Task: estimate the r2SCAN result for Hg4STe3 (space group Cm).
Answer: formation enthalpy -0.2 eV/atom

Task: estimate the MACE-MPA-0 (machine-learned potential) result for KNaRbSe4Ta (space group I-4).
Answer: formation enthalpy -1.1 eV/atom

Q: What does BEEF-vdW give for Al2GaGe3P3S3 (space group P31m)?
A: The formation enthalpy is -0.5 eV/atom.

Task: estimate the r2SCAN result for AuCuRb2Te2 (space group P-6m2).
Answer: formation enthalpy -0.7 eV/atom

Task: estimate the HSE06 result for B2CrW (space group Amm2).
Answer: formation enthalpy -0.2 eV/atom

Task: estimate the LDA result for Al2In4PSb5 (space group P3m1).
Answer: formation enthalpy -0.1 eV/atom

Task: estimate the r2SCAN result for Cd3HgSSeTe2 (space group Cm).
Answer: formation enthalpy -0.5 eV/atom

Q: What does MACE-MPA-0 (machine-learned potential) give for As2BaPt (space group P2/m)?
A: The formation enthalpy is -0.8 eV/atom.